First-principles data

C10H16Cl2Si2 (space group P21/c)
functional: r²SCAN+rVV10
m*_DOS (electrons): 15 m_e
conduction-band effective DOS at 300 K: 1.5e+21 cm^-3
CB1–CB2 separation: 0.00 eV
hole effective mass m_p*: 5.8 m_e
density of states effective mass of holes: 4.4 m_e
N_v at 300 K: 2.3e+20 cm^-3

La2NI2F (space group Ibam, orthorhombic)
functional: r²SCAN+rVV10
first-neighbor distance r(La–N): 2.33 Å
first-neighbor distance r(La–F): 2.58 Å
first-neighbor distance r(La–I): 3.37 Å